Within HSE06, SnSiGe2Se8 (C2) is found to have an incompressibility of 17 GPa.
Within r²SCAN, the neutral O interstitial in Hf3ScN2 (No. 164) (supercell of 36 atoms) is found to have a maximum host-atom displacement of 0.095 Å.
Within r²SCAN, O replacing F in Hg3S2F2 (No. 199) (12.5% O-doped) is found to have a cell spin magnetic moment of 1 μ_B and a maximum atom-resolved spin moment of 0.587 μ_B.
Within r²SCAN, a neutral O-site vacancy in Pd6AgYO8 (No. 200) (supercell of 32 atoms) is found to have a mean radial displacement of the defect's first coordination shell (positive outward) of -0.165 Å and a maximum host-atom displacement of 0.271 Å.
Within PBEsol, FeRuTaSc (No. 216) is found to have an electronic density of states near the Fermi level (within about 0.2 eV) of 0.248 states/eV per atom, a Voigt–Reuss–Hill shear modulus of 96.97 GPa, an isotropic Young's modulus in the Voigt–Reuss–Hill (VRH) scheme of 251.8 GPa, a C11 of 387.6 GPa, a C12 of 118.0 GPa and a C44 of 77.58 GPa.
CuMg2As2O8(001) surface (No. 2) (d_slab = 18.6 Å) was studied in r²SCAN, where its ionization potential (IP) equals 7.51 eV.
When undoped HfO2 (phase not stated) is measured, the band gap is 5.8 eV. Within TM, Gd replacing Hf in cotunnite HfO2 (25% Gd-doped) is found to have a calculated largest gap near E_F of 3.005 eV and a calculated E_LUMO − E_HOMO of 0.035 eV.
AgCaF3 (No. 161) was studied in HSE06, where its V/N equals 16.0 Å3/atom.
Nb2CN (P3m1) was studied in r2SCAN-L, where its electronic density of states near the Fermi level (within about 0.4 eV) equals 0.395 states/eV per atom.
Within r²SCAN, the (010) surface of NaLiZnSe2 (C2/m) (8.1 Å film) is found to have an ionization potential (IP) of 5.04 eV.
Within PBEsol, Zn11Ca3 (No. 71) is found to have an electronic density of states near the Fermi level (within about 0.4 eV) of 0.381 states/eV per atom, a Voigt–Reuss–Hill shear modulus of 32.54 GPa, an isotropic Young's modulus in the Voigt–Reuss–Hill (VRH) scheme of 83.59 GPa, a Hill-averaged Poisson ratio of 0.284, a speed of sound (longitudinal, polycrystalline) of 4.372 km s⁻¹ and a transverse sound velocity v_t of the polycrystalline aggregate of 2.400 km s⁻¹.
Within optB88-vdW, Mo2WTa2(010) surface (No. 42) (d_slab = 4.6 Å) is found to have a WF of 4.85 eV.
Sb substituting for Sn in K2PbSn2Se4 (C2/m) (1 in 12) was studied in PET-OMAD-S (machine-learned potential), where its energy of substitution equals 0.68 eV.
Within HSE06, ZnHgMg2Se3S (No. 8) is found to have a calculated VBM–CBM gap of 2.22 eV.
The (10-10) surface of LiIrF6 (R-3) (4.5 Å film) was studied in HSE06, where its maximum atom-resolved spin moment equals 1.091 μ_B.
TiNb2Mo4Al (R-3m) was studied in SCAN+rVV10, where its electronic density of states near the Fermi level (within about 0.2 eV) equals 0.894 states/eV per atom.